Computed values

Formula, Symmetry, System, Functional, Remark, Result
MgO, "Fm3̄m, No. 225", "mercury atom occupying a magnesium lattice site, M_tot = 1 μ_B at q = +1, M_tot = 0 μ_B at q = 0", DD-r²SCAN + one-dimensional multiphonon theory with HSE06 coupling, "other routes probably dominate; such values missed their lab check badly, and real capture can be far faster", "direct NMP hole capture cross section, 300 K, charge state 0 1.4e-19 cm²"
Si-I, -, "bismuth–bismuth defect pair (Bi(Si)–Bi(Si)), M_tot = 1 μ_B at q = +1, M_tot = 0 μ_B at q = 0", HSE06 + one-dimensional multiphonon theory, "one charge is never the lowest (negative U); it has rearranged away from the named sites; the pair isn't bound at some charges; one vibration describes it poorly; such values missed their lab check badly, and real capture can be far faster", "direct NMP hole capture cross section, 300 K, charge state 0 2e-24 cm²; direct NMP hole capture cross section, 450 K, charge state 0 4.2e-22 cm²; direct multiphonon hole capture coefficient at 300 K for the defect in charge state 0 3.1e-17 cm³/s"
α-quartz SiO₂, -, "lithium–nitrogen defect pair (Liᵢ–N(O)), M_tot = 1 μ_B at q = +1, M_tot = 0 μ_B at q = 0", r²SCAN + one-dimensional multiphonon theory with HSE06 coupling, "from an extrapolated curve; such values missed their lab check badly, and real capture can be far faster", "direct NMP hole capture cross section, 300 K, charge state 0 1.3e-16 cm²"
2H-AlN, -, "vacancy–boron defect pair (V(N)–B(Al)), M_tot = 1 μ_B at q = +2, M_tot = 0 μ_B at q = +1", DD-r²SCAN + one-dimensional multiphonon theory with HSE06 coupling, "depends on where the coupling is taken; such values missed their lab check badly, and real capture can be far faster", "direct NMP hole capture cross section, 300 K, charge state +1 1.9e-20 cm²"
anatase TiO₂, "I4₁/amd, No. 141", "manganese atom occupying a titanium lattice site, M_tot = 2 μ_B at q = +1, M_tot = 3 μ_B at q = 0", r²SCAN + one-dimensional multiphonon theory with HSE06 coupling, "the same atoms are lower as another defect; the spin is unsure; may be a broken-symmetry spin state; the host also self-traps holes; from an extrapolated curve; such values missed their lab check badly, and real capture can be far faster", "direct NMP hole capture cross section, 300 K, charge state 0 1.7e-17 cm²"
zinc blende GaAs, -, "vacancy–selenium defect pair (V(As)–Se(As)), M_tot = 1 μ_B at q = +1, M_tot = 0 μ_B at q = 0", HISS + one-dimensional multiphonon theory with HSE06 coupling, "one charge is never the lowest (negative U); one vibration describes it poorly; from an extrapolated curve; such values missed their lab check badly, and real capture can be far faster", "direct NMP hole capture cross section, 300 K, charge state 0 7e-15 cm²"
4H-SiC, -, "vacancy–aluminum defect pair (V(Si)–Al(Si)), one Si(h) and one Si(k) site, total magnetic moment 1 μB in charge state 0 and 2 μB in charge state -1, metastable configuration for charge 0", r²SCAN + one-dimensional multiphonon theory with HSE06 coupling, "the same atoms are lower as another defect; may be a broken-symmetry spin state; the spin is unsure; the pair isn't bound at some charges; other routes probably dominate; such values missed their lab check badly, and real capture can be far faster", "direct NMP hole capture cross section, 300 K, charge state -1 4.3e-15 cm²"
2H-MoS2, P63/mmc, "interstitial H, net spin 1 μB at charge 0 and 0 μB at charge -1", r²SCAN + one-dimensional multiphonon theory with HSE06 coupling, "from an extrapolated curve; such values missed their lab check badly, and real capture can be far faster", "direct multiphonon electron capture cross-section at 300 K, charge state 0 5.8e-16 cm²"
antiferrodistortive SrTiO₃, -, "chromium atom occupying a titanium lattice site, M_tot = 0 μ_B at q = +2, M_tot = 1 μ_B at q = +1", DD-r²SCAN + one-dimensional multiphonon theory with HSE06 coupling, "the same atoms are lower as another defect; a lower electronic state was found; depends on the cell's size; may include a distortion of the host itself; other routes probably dominate; such values missed their lab check badly, and real capture can be far faster", "direct NMP hole capture cross section, 300 K, charge state +1 1.2e-17 cm²"
wurtzite GaN, "P6₃mc, No. 186", "vacancy–aluminum defect pair (V(Ga)–Al(Ga)), M_tot = 1 μ_B at q = -2, M_tot = 0 μ_B at q = -3", HISS + one-dimensional multiphonon theory with HSE06 coupling, "such values missed their lab check badly, and real capture can be far faster", "direct multiphonon electron capture cross-section at 300 K, charge state -2 2e-21 cm²"
3C-GaP, -, "platinum atom occupying a gallium lattice site, M_tot = 0 μ_B at q = -1, M_tot = 1 μ_B at q = -2", HSE06 + one-dimensional multiphonon theory, "the spin is unsure; a lower electronic state was found; the carrier changes its orbital on the way; other routes probably dominate; such values missed their lab check badly, and real capture can be far faster", "direct multiphonon electron capture cross-section at 300 K, charge state -1 1.7e-23 cm²; direct multiphonon electron capture cross-section at 450 K, charge state -1 5.9e-22 cm²; nonradiative electron capture coefficient at 300 K, direct multiphonon emission, for a center initially in charge state -1 3.2e-16 cm³/s; Ea of the electron capture cross section around 300 K, defect initially in charge state -1 0.23 eV"
baddeleyite-type HfO₂, -, "fluorine–calcium defect pair (Fᵢ–Ca(Hf)), N↑ − N↓ equivalent to 1 μB at q = -2 and 0 μB at q = -3, higher-lying local minimum at q = -3", r²SCAN + one-dimensional multiphonon theory with HSE06 coupling, "one charge is never the lowest (negative U); the host also self-traps holes; from an extrapolated curve; other routes probably dominate; near or past the s-wave limit, so it only shows fast capture; depends on where the coupling is taken; such values missed their lab check badly, and real capture can be far faster", "direct NMP hole capture cross section, 300 K, charge state -3 1.7e-13 cm²"